First-principles data

crystal	symmetry	case	theory	result
HfSnS3	Pnma	-	r²SCAN	shear modulus μ 17 GPa; E 40 GPa
CsTa3Si6N12	P-62m	compare: mixture	RPBE	RPBE equilibrium volume 13.69 Å3/atom; ΔE_f (RPBE) -0.861 eV per atom; maximum local magnetic moment (RPBE) 0.00 μ_B
RbBa7Sc4Nb4O24	P-4m2	-	r²SCAN	volume 14.0 Å3/atom
Ac5Rh2O12	C2/m	-	r²SCAN	D_calc 8.05 g cm⁻³; decomposition energy ΔE_d (compound minus competing phases) -16 meV atom⁻¹; energy of cohesion 6.02 eV per atom; density of states at the Fermi level 0.19 per eV per atom
MnFeGe	P-62m	-	r²SCAN	maximum local magnetic moment 3.32 μ_B; μ_0M 1.55 T; magnitude of the spin polarization at the Fermi level 67 %; E(lowest non-FM order) − E(FM) 48.2 meV per magnetic atom
Ba4Al6O12(O2)	R3m	-	DD-r2SCANH with spin-orbit coupling	theoretical energy gap 6.59 eV
Be3AlN3	R-3	-	r²SCAN	theoretical energy gap 5.16 eV
CaTa2O4	Pbcm	-	r²SCAN	D_calc 8.84 g cm⁻³; decomposition energy ΔE_d (compound minus competing phases) 54 meV atom⁻¹; energy of cohesion 7.05 eV per atom
BaMg2AlSb3	C2/m	-	HSE	theoretical minimum direct band gap 1.59 eV; theoretical fundamental gap including spin–orbit effects 1.14 eV
Cs4BaCaH8	P4/nmm	-	r²SCAN	heat of formation -0.41 eV per atom
Na2HgGeO4	Pc	-	r²SCAN	optical dielectric constant calculated with r2SCAN 3.48
MnAlReO7	P-3	-	r2SCAN+U+rVV10	bulk modulus K 74 GPa
(NH4)3MgZn4Ga2F15	C2	-	HSEsol	net spin moment 0.00 μB/atom
Ta2Zn2N	P-3m1	-	r²SCAN	heat of formation -0.47 eV per atom
Nb2PSe2	P63/mmc	-	GGA-PBEsol	D_calc 6.68 g cm⁻³; density of states at the Fermi level 0.56 per eV per atom
Pd2Pt3Al2 (112)	Ibam	-	r²SCAN	workfunction 5.00 eV